First-principles data

triclinic C26H22Cl2IrN6 (#2) by r2SCAN+rVV10 shifted to the HSE06 gap => n (λ = 589 nm, E at 7° to c) 1.24, refractive index at 589 nm in a direction 45° from the a axis 1.75, 589 nm refractive index along an indicatrix axis inclined at 37° to b 2.50
triclinic V2O3F3 (#1) by r2SCAN+U shifted to the HSE06 gap => refractive index at 589 nm in a direction 57° from the a axis 2.04, 589 nm refractive index along an indicatrix axis inclined at 34° to b 2.18, n (λ = 589 nm, E at 35° to c) 2.42